First-principles data

| compound | space group | method | sizes of the largest moments within atomic spheres (Ti) [μB] |
|---|---|---|---|
| TiGeSe3 | P-1 | hybrid DFT (HSE06) | 0.82 |